Calculated properties

[DFT-r2SCAN] Dy5Zr3Ir2Al2 (F-43m): crystallographic density Dx = 8.93 g/cm³, total DOS at the Fermi energy = 0.52 per eV per atom
[DFT-r2SCAN] CaZnAsF (P4/nmm, tetragonal): total magnetic moment per atom = 0.00 Bohr magnetons per atom
[DFT-r2SCAN] Ta3W4C3 (P-3m1, trigonal): calculated energy gap = 0.00 eV
[DFT-r2SCAN] Hf3CBi (Cmcm, orthorhombic): volume = 18.8 A^3/atom